First-principles data

Q: What does r2SCAN+U give for monoclinic CrSbO5 in C2/c, No. 15 (at 300 K)?
A: The lattice thermal conductivity is 9.5 W/(m K), the isotopically pure lattice thermal conductivity is 9.5 W/(m K), the lattice thermal conductivity in 100 nm grains is 6.1 W/(m K), the lattice thermal diffusivity is 4.4 mm²/s, the isochoric heat capacity is 2.16 MJ/(m³ K) and the heat capacity weighted anharmonic linewidth percent of frequency is 1.7.

Q: What does r2SCAN + SOC give for electrons in Ca3UO6 in R-3 (remark: The electrons are so heavy that they may hop rather than move in bands, which the calculation assumes)?
A: The Seebeck coefficient at 600 K (doping 1e+18 per cm³) is -813 μV/K, the Seebeck coefficient at 600 K (doping 1e+19 per cm³) is -614 μV/K, the Seebeck coefficient at 600 K (doping 1e+20 per cm³) is -415 μV/K and the Seebeck coefficient at 600 K (doping 1e+21 per cm³) is -211 μV/K.